Simulation summary

crystal & case & functional & remark & result \\
\hline
H_i defect in amorphous In-Ga-Zn oxide, cation ratio In:Ga:Zn = 2:3:1 & 174-atom sample no. 1 & HSE06 (relaxed in HSE06) & a learned potential made the glass; not checked against measurements; the RPA puts such levels lower in energy & depth of the (+1/-1) level below the conduction band edge with each charge state at its most stable site and only the hydride counted at -1 -0.84 eV; CTL (+1/-1) depth from the CBM, most stable site at each charge -0.61 eV \\
a-InGaZnO4 (cooling rate 3 K/ps) & Zn atom (neighbours O at 1.95, 2.01, 2.06, 2.09 and 2.13 Å; nearest metal Ga at 2.97 Å; 4.4 Å from the defect) at interstitial H (charge 0; as H on metal; nearest metals Zn at 1.7 Å, Ga at 2.1 Å, Zn at 2.8 Å, Ga at 3.2 Å and In at 3.4 Å) & HSE06 on r2SCAN geometries & a learned potential made the glass; this form is never the stable one in HSE06 & s contribution to the local spin moment in the PAW sphere 0.000 electrons; α minus β p-electron population in the atom's PAW sphere 0.001 electrons; local d spin magnetization in the PAW sphere 0.003 electrons \\
the aqueous cleavage of the Si-C bond of Si(CH3)2(OH)-CH3 (a cluster model of a low-k organosilicate) by HF & 3 further explicit waters, etchant at 1 mol/L, an alternative to the lowest path found, direct path with no adduct & DLPNO-CCSD(T)/CBS//B3LYP-D4 plus ωB97M-V/SMD solvation & this method missed its lab check & ΔG‡ at 25 °C (maximum rise in G from the reactants or any prior minimum) 190.0 kJ mol⁻¹ \\
indium-doped 4H-SiC (P6_3mc) containing 1.3×10²¹ cm⁻³ of substitutional In_Si (2.78% of that sublattice) & periodic array of neutral dopants, site beside 4 C (hexagonal), at the undoped r2SCAN lattice, site symmetry 3m, no spin-orbit coupling & DFT (r2SCAN) & not checked against measurements; another form is close in energy, and other methods may prefer it; its carriers are neither clearly free nor bound; the valence band edge is ill-defined & ΔE on doping, lowest split VBM level (minority spin) -0.214 eV; share of the valence-band-edge spectral weight in its lowest-energy split component (minority spin) 54 %; doping-induced shift of the second-lowest level of the split valence band edge (minority spin) 0.387 eV; minority-spin spectral weight of the second-lowest level of the split valence band edge 42 % \\